{"formula": "Ba2SeTe", "sg": "R-3m", "case": "point defect Bi_{Te}, 1 in every 7 substituted", "xc": "r2SCAN", "remark": "doubtful", "max. atomic spin moment m_s [μ_B]": 0.565}
{"formula": "SrAg3Ga2 intermetallic", "sg": "C2/m", "xc": "HSE12s", "electronic DOS in a window of about ±0.4 eV centered on the Fermi energy [states/eV per atom]": 0.392}
{"formula": "InGa3As2Sb2", "sg": "C2", "case": "neutral point defect V_{In}, 32-atom supercell, referenced to the pure elements", "xc": "PBEsol", "defect formation energy [eV]": 2.34}
{"formula": "BaIr2In5", "sg": "Immm", "case": "(100) surface, 8.7 Å film", "xc": "HSE06", "electronic DOS in a window of about ±0.2 eV centered on the Fermi energy [states/eV per atom]": 0.503}
{"formula": "In3B3P5As", "sg": "P3m1", "case": "point defect Ge_{In} (site 2 of 3), 1 in every 9 substituted", "xc": "PBEsol", "electronic DOS in a window of about ±0.4 eV centered on the Fermi energy [states/eV per atom]": 0.221}
{"formula": "Mg5Pd6Sn intermetallic", "sg": "P2/m", "xc": "HSE03", "electronic DOS in a window of about ±0.4 eV centered on the Fermi energy [states/eV per atom]": 0.331}
{"formula": "NiCu", "sg": "Pnma", "case": "(100) surface, 10.5 Å film", "xc": "vdW-DF2", "remark": "doubtful", "spin polarization near the Fermi level [%]": -41.24}
{"formula": "RuCo2Al3 intermetallic", "sg": "P4/mmm", "case": "(110) facet, 8.2-Å-thick slab", "xc": "PBEsol", "electron work function [eV]": 4.88}